According to r2SCAN meta-GGA, a (211)-oriented surface of holmium hexaboride (HoB6) (Pm-3m, cubic) has an E_surf of 1.82 J m-2.
According to r2SCAN meta-GGA, the (010) surface of Tl3AsSe4 (Pnma) has a VBM depth below vacuum of 5.06 eV.
According to rev-vdW-DF2, orthorhombic silicon diarsenide has a total magnetic moment per atom of 0.00 μ_B/atom.
According to DD-r2SCANH with spin-orbit coupling, langasite-type NbAl3Sr3Si2O14 has a computed band gap E_g of 7.44 eV.
According to r2SCAN+rVV10, In3Ag3Ba (Pmmn, orthorhombic) has a ρ_calc of 7.90 g/cm3, a signed distance to the hull of all other phases (positive above) of 28 meV per atom, an atomization energy per atom of 3.11 eV atom⁻¹ and a DOS at the Fermi level of 0.37 per eV per atom.
At the r2SCAN meta-GGA level, K2GeTe4 (P21/c, monoclinic) shows a total magnetic moment per atom of 0.00 μ_B/atom.
According to r2SCAN meta-GGA, AgPt2Ca2(112) surface (Immm, orthorhombic) has an E_surf of 0.92 J m-2.
At the derived from AMSET without the carriers' screening of phonons (r2SCAN's bands fitted to HSE06's, with spin-orbit coupling), and from the phonons' Boltzmann equation (r2SCAN) level, Au4SiO4 (P42/n) shows a maximum p-type thermoelectric figure of merit at 600 K (κ_L scaled from 300 K) of 0.36.